Computed values

hexagonal NbAlO₃ in P6₃/mmc, No. 194 / DFT-r2SCAN / calculated energy gap: 0.00 eV